DFT results

Compound; Symmetry; Case; Functional; Remark; Result; observed
SnSi3; R3m; Sb substituting for Si (next to 3 Si and 1 Sn), 1 in 21; GGA-PBEsol; -; substitution energy 0.4 eV; -
SnGe4SeTe4; R3m, rhombohedral; (11-20)-oriented surface, d_slab = 8.4 Å; r²SCAN; -; ionization energy 4.9 eV; -
wurtzite CuCl; P63mc; -; r²SCAN; doubtful: it includes the strain energy of another functional's geometry; formation energy -0.5 eV per atom; CuCl (nantokite, F-43m): formation enthalpy -137.2 kJ/mol (298 K)
WReSe4; Cm, monoclinic; ultrathin sheet, number of layers: 2; PBE+rVV10L; -; work function 4.2 eV; -
Pb3ZrHf2O9; Amm2, orthorhombic; -; MACE-MPA-0+D3(BJ) (machine-learned potential); -; highest zone-centre vibration of the computed cell 748.8 cm⁻¹; -
Al2InGa3Sb6; P31m, trigonal; -; r²SCAN+rVV10; -; "calculated widest gap near the Fermi level 0.316 eV; calculated gap between filled and empty levels 0.316 eV"; -
ZnTlGaO4; R3m, rhombohedral; (11-20)-oriented surface, d_slab = 8.5 Å; SevenNet-0+D3(BJ) (machine-learned potential); -; surface energy 1.0 J/m²; -
ordered Cd0.5Zn0.5O; R3m, rhombohedral; (11-20)-oriented surface, d_slab = 6.7 Å; PBE+D3(BJ); -; surface energy 1.1 J/m²; -
NiCu2; Fmmm, orthorhombic; -; GGA-PBEsol; -; volume 11 Å³ per atom; -
CaMnSi; P4/nmm, tetragonal; (100)-oriented surface, d_slab = 5.9 Å; LDA; -; work function 3.4 eV; -
B2Te5; I4/m, tetragonal; (100)-oriented surface, d_slab = 11.5 Å; PBEsol+D3(BJ); -; electron affinity 4.3 eV; -
calcite-type GaBO3; -; point defect Ge_B, substituted fraction x = 1/8; r²SCAN+rVV10; -; "net spin moment of the cell 1 μB; largest spin moment on one atom 0.131 μB"; -
ordered Ge0.5Si0.5O2; C2221, orthorhombic; (110)-oriented surface, d_slab = 5.0 Å; GGA-PBEsol; -; electron affinity 4.3 eV; -
ordered PtGe0.5Si0.5; -; (100)-oriented film, slab thickness of about 7 Å, indexed in the ordered cell, Ge atoms nearest the surface replaced with Ti; GGA-PBE; -; work function 4.3 eV; -
ordered Si0.5Ge0.25Sn0.25; R3m, rhombohedral; -; MACE-MPA-0 (machine-learned potential); -; volume 25 Å³ per atom; -
Mg3Cu2As2Te; P4/mmm; neutral Mg vacancy (6-fold site), 32-atom cell, from the pure elements; GGA-PBEsol; -; formation energy 1.1 eV; -
W2MoGeSi5; Cm, monoclinic; -; PET-MAD-S 1.6 (machine-learned potential); -; "shear modulus (Hill average) 165.4 GPa; Young's modulus (Hill average) 385.5 GPa; Poisson's ratio (Hill average) 0.165; longitudinal speed of sound in a polycrystal 6.702 km/s; transverse speed of sound in a polycrystal 4.243 km/s; elastic Debye temperature 582.3 K"; -
ordered AlSb0.75As0.25; P-43m, cubic; -; GGA-PBE; -; "density 3.996 g/cm³; mean distance to the nearest neighbour 2.594 Å; lattice constant a 6.107 Å; mean distance from Sb to its 4 nearest neighbours 2.680 Å; mean distance from As to its 4 nearest neighbours 2.542 Å"; -
YScInN3; C2/m, monoclinic; (100)-oriented surface, d_slab = 9.8 Å; GGA-PBEsol; -; "mean distance to the nearest neighbour 2.149 Å; distance between the film's outermost nuclei 8.161 Å; shortest distance between two atoms 2.072 Å"; -
Co2PdNi2; I4mm, tetragonal; -; vdW-DF-cx; -; magnetic moment 1.0 μB per atom; -
TiNbGeSi3; C2, monoclinic; -; r²SCAN; -; "lattice constant a 4.846 Å; lattice constant b 8.408 Å; lattice constant c 4.962 Å; density 5.601 g/cm³; mean distance to the nearest neighbour 2.562 Å; β of the conventional cell 119.2 °"; -
Ga2AlAs3; P3m1, trigonal; point defect Mg_Ga (site 3 of 4), substituted fraction x = 1/12; GGA-PBE; -; "calculated widest gap near the Fermi level 0.355 eV; calculated gap between filled and empty levels 0.000 eV"; -
Sr2SnS4; Ama2, orthorhombic; point defect Cl_S (5-fold site), 12.5% Cl substitution; LDA; doubtful; "net spin moment of the cell 0.001 μB; largest spin moment on one atom 0.000 μB"; -
In2CO; R3m, rhombohedral; (11-20)-oriented surface, d_slab = 9.2 Å; r²SCAN; -; electron affinity 4.7 eV; -